Computed values

At the a collision-limit estimate on ωB97M-V//PBE0-D3(BJ) level, the gas-phase reaction ScCp2(OEt) → ScCp2 + OEt (remark: not checked against measurements; unsure, as CCSD(T) disagrees) shows a log10 of an upper bound on the high-pressure rate constant in s⁻¹ (200 °C) of -27.3, a log10 of an upper bound on the high-pressure rate constant in s⁻¹ (300 °C) of -19.0 and a log10 of an upper bound on the high-pressure rate constant in s⁻¹ (400 °C) of -13.2.

At the DFT (LDA) level, (Er, Ta) co-doped anatase TiO<sub>2</sub> (1 Er_Ti + 1 Ta_Ti in 8 f.u.) (lowest-energy arrangement identified, zero stress, space group P1, ideal anatase setting with a ≤ b, monodomain, clamped (constant-strain) response at 0 K) (remark: the same calculation in r2SCAN+rVV10 missed its lab check; the cell is polar, so this may be a frozen ferroelectric's response) shows a permittivity between fields of ±1 MV/cm (along b) of 78.7, a polarization induced by 1 MV/cm (along b, in the stiffer sense) of 6.79 μC/cm², an energy density stored at 1 MV/cm (along b, in the stiffer sense) of 2.84 J/cm³, a polarization induced by 1 MV/cm (along b, in the softer sense) of 6.97 μC/cm² and an energy density stored at 1 MV/cm (along b, in the softer sense) of 2.89 J/cm³.

According to DFT-r2SCAN, sub-stoichiometric tetragonal Hf<sub>0.5</sub>Zr<sub>0.5</sub>O<sub>2</sub> (P42/nmc) with 3.12% uncompensated vacancies on O sites (coherent with the (111) plane of the polar phase at -2% biaxial strain, in its own most stable orientation, one SQS supercell (Hf<sub>16</sub>Zr<sub>16</sub>O<sub>62</sub>)) (remark: not checked against measurements; the tetragonal cell is distorted, and is tetragonal only on average) has a shortest edge of the pseudocubic cell of 5.112 Å, a middle edge of the pseudocubic cell of 5.114 Å and a longest edge of the pseudocubic cell of 5.276 Å.

At the r2SCAN+rVV10 level, SiMe3Cl adsorbed on hydroxylated hexagonal La2O3(0001), with 10.0 OH per nm² (adsorbed without dissociation, 0.83/nm²) (remark: one of several forms of this termination; the surface is metastable, as it has a lower form; at best metastable, as a reacted form is lower in r2SCAN+rVV10) shows a shortest hydrogen bond (O-H···Cl, from the surface's H to the acceptor) of 2.46 Å and a largest change in Si-Cl bond length on adsorption of 0.029 Å.

According to DD-PBE0, a-InGaZnO (In:Ga:Zn = 3:2:1) with one O atom replaced by N (original local environment of the O site: 1 Ga at 1.91 Å, 2 In at 2.17 and 2.21 Å, 1 Zn at 2.24 Å) (remark: a learned potential made the glass; not checked against measurements, and a related check on crystals missed; a single hole may be bound too weakly; one site in one model) has a transition level below conduction band (+1/0) of 1.42 eV, a transition level below conduction band (0/-1) of 1.26 eV, a transition level above valence band (+1/0) of 1.82 eV and a transition level above valence band (0/-1) of 1.98 eV.

At the scalar-relativistic ωB97M-V level, an isolated system of one neutral boron atom and one neutral silver atom (CM-frame energies, classical scattering off the repulsive wall of the lowest electronic state found) (remark: not checked against measurements) shows a momentum-transfer cross section (at 100 eV) of 2.35 Å², a momentum-transfer cross section (at 300 eV) of 1.39 Å², a momentum-transfer cross section (at 1000 eV) of 0.644 Å² and a momentum-transfer cross section (at 3000 eV) of 0.277 Å².

At the rev-vdW-DF2 level, an ordered monolayer of the sulfonic acid C8H18O3S (R-SO3H → RSO3* + H*, R = octyl, H* on a surface anion) on adsorbate-free anatase TiO<sub>2</sub>(101) (coverage 2.58 molecules nm⁻², 1 per surface cell) shows a number of gauche bonds in the tails of 0 per cell, a mean number of bonds to the surface of 2 per molecule and a mean bond length from the molecule's O to the surface's Ti of 2.09 Å.

According to r2SCAN+rVV10, the ligand transfer F* + Al(CH3)3 → CH3* + AlF(CH3)2, which hands CH3 to a top Ca atom (originally bonded to 7 F) on CaF<sub>2</sub> (111) (1.52 nm² slab cell) (remark: not checked against measurements; the ligand ends on another atom) has a reaction energy (from the separated reactants to the separated products) of 1.08 eV.